Calculated properties

## InAlGaSe2S, sheet
PBE+D3(BJ) results
remark: doubtful: it includes the strain energy of another functional's geometry
energy of mixing from InGa2Se2S and InAl2Se2S as such sheets: -10.93 meV/atom

## GaAl3In2Se4S2, 2D sheet
PET-OMat-S (machine-learned potential) results
energy of mixing from InGa2Se2S and InAl2Se2S as such sheets: -4.607 meV/atom